DFT results

Task: estimate the DFT (PBEsol) result for an atomically thin sheet of NbMoO₄ (remark: doubtful: the cell and its end members may not have kept one structure).
Answer: mixing energy relative to isostructural MoO₂ and NbO₂ sheets -2.167 meV/atom